| Compound | Symmetry | Functional | Energy of formation [eV per atom] |
|---|---|---|---|
| Hf2Zr2Se7Te | Pm | rev-vdW-DF2 | -1.29 |
| Ba2BiH | P4/nmm | DFT (PBEsol) | -0.88 |